Computed values

compound  space group  functional  formation enthalpy [eV atom⁻¹]  experiment
titanium monoxide (TiO)  I4/mmm, #139  r2SCAN+U  -2.50  TiO (honquiite, Fm-3m): formation enthalpy = -542 kJ/mol, or -2.809 eV/atom (298.15 K)